First-principles data

## TiTaO4 in Cmmm
AM05 results
density of states within about 0.2 eV of the Fermi level: 0.540 states/eV per atom
spin polarisation near the Fermi level: 49.41 %
largest spin moment on one atom: 0.488 μB

## Ni4Cr in I4/m, tetragonal
PBEsol results
density of states within about 0.2 eV of the Fermi level: 1.229 states/eV per atom